According to HSE, N substituting for O in GaInO4Zn (space group P2/m) (cation-ordered structure, O site coordinated by 2 Ga + 2 Zn, average distance 1.99 Å, total magnetic moment 1 μB for q = +2 and 2 μB for q = +1, metastable configuration for q = +1) (remark: one charge is never the lowest (negative U); one charge would lose its carrier to a band; such energies were too low in their lab check) has a vertical optical ionization energy, electron to the conduction band, initial charge state +1 of 0.92 eV and a photon energy of vertical emission on hole capture at charge +1, if radiative of 2.10 eV.

At the DD-r2SCAN level, a Si vacancy adjacent to Li at an interstitial site in Si (spin magnetic moments of 2 and 1 μB in charge states -1 and -2, respectively) (remark: the spin is unsure; such values missed their lab check) shows a vertical optical ionization energy, electron to the conduction band, initial charge state -2 of 0.31 eV and a photon energy of vertical emission on hole capture at charge -2, if radiative of 0.84 eV.

At the DD-r2SCAN level, Ru substituting for Zr in m-O2Zr (spin magnetic moments of 1 and 0 μB in charge states -3 and -4, respectively, metastable in charge state -3) (remark: one charge is never the lowest (negative U); a lower electronic state was found; such values missed their lab check) shows a vertical optical ionization energy, electron to the conduction band, initial charge state -4 of 2.59 eV.

At the r²SCAN level, a carbon–silicon divacancy in 4H-CSi (hk configuration, C(h) and Si(k) sites, total magnetic moment 0 μ_B for q = -2 and 1 μ_B for q = -3) (remark: one charge would lose its carrier to a band; such energies were too low in their lab check) shows a vertical optical ionization energy, electron to the conduction band, initial charge state -3 of 0.37 eV and a photon energy of vertical emission on hole capture at charge -3, if radiative of 2.23 eV.

At the HSE level, F substituting for O adjacent to H at an interstitial site in monoclinic HfO2 (space group P21/c) (O site type: 4 × Hf at mean 2.20 Å, spin polarization 1 μB at q = -1 and 0 μB at q = -2, metastable minimum used for q = -1) (remark: it has rearranged away from the named sites; one charge is never the lowest (negative U); such energies were too low in their lab check) shows a vertical optical ionization energy, electron to the conduction band, initial charge state -2 of 1.44 eV.

At the DD-r2SCAN level, Pt substituting for Hf in HfO4Zr (space group Pc) (spin magnetic moments of 0 and 1 μB in charge states -2 and -3, respectively, metastable in charge state -3) (remark: one charge is never the lowest (negative U); such values missed their lab check) shows a vertical optical ionization energy, electron to the conduction band, initial charge state -3 of 2.77 eV.

At the HSE level, Co at an interstitial site in corundum (Al2O3) (spin magnetic moments of 2 and 1 μB in charge states +1 and 0, respectively) (remark: one charge is never the lowest (negative U); such energies were too low in their lab check) shows a vertical optical ionization energy, electron to the conduction band, initial charge state 0 of 3.21 eV and a photon energy of vertical emission on hole capture at charge 0, if radiative of 4.91 eV.

At the HSE level, a missing Ga atom in β-Ga2O3 (Ga site, CN = 4 (O), d_avg = 1.84 Å, M = 3 μB (q = +2), 2 μB (q = +1)) (remark: the same atoms are lower as another defect; the spin is unsure; the host also self-traps holes; such energies were too low in their lab check) shows an E_opt (vertical), hole photoionization to the valence band from charge +2 of 1.88 eV.

According to HISS, B on Si's site next to interstitial H in beta-Si3N4 (space group P63/m) (net spin 0 μB at charge 0 and 1 μB at charge -1, in a metastable form at charge 0) (remark: a lower electronic state was found; one charge is never the lowest (negative U); such values missed their lab check) has a vertical optical ionization energy, electron to the conduction band, initial charge state -1 of 6.55 eV and a photon energy of vertical emission on hole capture at charge -1, if radiative of 0.08 eV.

According to HISS, vanadium substituting for In in cubic In2O3 (In site, CN = 6 (O), d_avg = 2.19 Å, M = 1 μB (q = +1), 2 μB (q = 0)) (remark: such values missed their lab check) has a vertical optical ionization energy, electron to the conduction band, initial charge state 0 of 2.37 eV.

At the r²SCAN level, P on Si's site in α-quartz SiO2 (space group P3221) (net spin 1 μB at charge 0 and 0 μB at charge -1, in a metastable form at charge -1) (remark: one charge is never the lowest (negative U); such energies were too low in their lab check) shows a vertical optical ionization energy, electron to the conduction band, initial charge state -1 of 3.72 eV and a photon energy of vertical emission on hole capture at charge -1, if radiative of 2.88 eV.

At the r²SCAN level, F substituting for N in GaN (spin magnetic moments of 0 and 1 μB in charge states +2 and +1, respectively) (remark: one charge is never the lowest (negative U); such energies were too low in their lab check) shows a vertical optical ionization energy, electron to the conduction band, initial charge state +1 of 1.25 eV and a photon energy of vertical emission on hole capture at charge +1, if radiative of 1.12 eV.

According to HSE, Pt at a substitutional site in Ge (spin magnetic moments of 1 and 0 μB in charge states -1 and -2, respectively) (remark: the spin is unsure; such energies were too low in their lab check) has a vertical optical ionization energy, electron to the conduction band, initial charge state -2 of 0.22 eV and a photon energy of vertical emission on hole capture at charge -2, if radiative of 0.57 eV.

According to r²SCAN, a vacancy of In in zinc-blende InP (space group F-43m) (net spin 1 μB at charge -2 and 0 μB at charge -3) (remark: such energies were too low in their lab check) has an E_opt (vertical), hole photoionization to the valence band from charge -2 of 1.02 eV.

According to HSE, a missing La atom in A-La2O3 (spin magnetic moments of 1 and 0 μB in charge states 0 and -1, respectively, metastable in charge state -1) (remark: the same atoms are lower as another defect; the host also self-traps holes; such energies were too low in their lab check) has an E_opt (vertical), hole photoionization to the valence band from charge 0 of 2.69 eV.